At the MACE-MPA-0 (machine-learned potential) level, a neutral osmium vacancy in CsRbOs₄O₁₂ (cesium rubidium osmium oxide) (I4̄m2, No. 119) (36 atoms per supercell, pure elements as reference) shows an E_form of 2.95 eV.
At the PET-MAD-S 1.6 (machine-learned potential) level, a neutral selenium-on-sulfur antisite in a sheet of WSSe (biaxial strain ε∥ = -1%, cell size 36 atoms, pure-element references) shows an E_form of 0.46 eV.
At the DFT-r2SCAN level, a neutral gallium vacancy (site 1 of 3) in Ga₃AlN₂P₂ (P3m1, No. 156) (32 atoms per supercell, pure elements as reference) (remark: doubtful: it includes the strain energy of another functional's geometry) shows an E_form of 1.82 eV.
At the DFT-r2SCAN level, a neutral germanium-on-tin antisite in SnSi₂Ge₃ (P3m1, No. 156) (24 atoms per supercell, pure elements as reference) (remark: doubtful: it includes the strain energy of another functional's geometry) shows an E_form of -0.31 eV.